With ωB97M-V with measured sublimation enthalpies, we obtain for the reaction Ir(acac)(CO)2(g) + 9/2 CH3OH(g) → Ir(s) + 4 CH3CHO(g) + 7/2 HCHO(g) + H2O(g) (acac: acetylacetonate) (remark: this method missed its lab check) a reaction enthalpy ΔH at T = 298 K of 2.82 eV.
Calculations on the reaction Co(CO)3(NO)(g) + Al(CH3)3(g) → CoAl(s) + HCN(g) + 4 CO(g) + 5/2 H2(g) + CH3(g) with ωB97M-V with measured sublimation enthalpies and rev-vdW-DF2's formation energy of the solid (remark: this method missed its lab check) yield a reaction enthalpy ΔH at T = 298 K of 0.96 eV.
Calculations on the reaction Mo(CO)6(g) + 2 SiH3N(CH3)2(g) → MoSi2(s) + 2 HN(CH3)2(g) + 6 CO(g) + 2 H2(g) with ωB97M-V with measured sublimation enthalpies and rev-vdW-DF2's formation energy of the solid (remark: this method missed its lab check) yield a reaction enthalpy ΔH at T = 298 K of 1.12 eV.
Calculations on the reaction Ti(CH3)2Cp2(g) + 2 SiCl4(g) + 8 H2(g) → TiSi2(s) + 6 C2H4(g) + 8 HCl(g) with ωB97M(2) with measured sublimation enthalpies and rev-vdW-DF2's formation energy of the solid (remark: the same calculation in ωB97M-V missed its lab check) yield a reaction enthalpy ΔH at T = 298 K of 6.95 eV.
With ωB97M-V with measured sublimation enthalpies, we obtain for the reaction Rh(acac)3(g) + 3/2 SiH4(g) → Rh(s) + 3/2 SiH3OC(CH3)(CHC(CH3)(O))(g) + 3/2 Hacac(g) (Hacac: acetylacetone (enol), acac: acetylacetonate) (remark: this method missed its lab check) a reaction enthalpy ΔH at T = 298 K of -1.62 eV.
With ωB97M-V with measured sublimation enthalpies, we obtain for the reaction Mo(N(CH3)2)4(g) + 7/4 CH3OH(g) → Mo(s) + HN(CH3)2(g) + 7/4 CO(g) + 3/2 N2(g) + 6 CH4(g) (remark: this method missed its lab check) a reaction enthalpy ΔH at T = 298 K of -4.50 eV.
Calculations on the reaction 1/2 [RuF5]2(g) + 5/2 CH3CH2OH(g) → Ru(s) + 5/2 CH3CHO(g) + 5 HF(g) with ωB97M(2) with measured sublimation enthalpies (remark: the same calculation in ωB97M-V missed its lab check) yield a reaction enthalpy ΔH at T = 298 K of -2.65 eV.
With ωB97M-V with measured sublimation enthalpies and rev-vdW-DF2's formation energy of the solid, we obtain for the reaction Ni(CH2CHCH2)Cp(g) + 1.089 AlH(CH3)2(g) → NiAl(s) + 0.08929 AlCp(g) + 1.946 CpH(g) + 11/4 H2(g) (remark: this method missed its lab check) a reaction enthalpy ΔH at T = 298 K of -1.41 eV.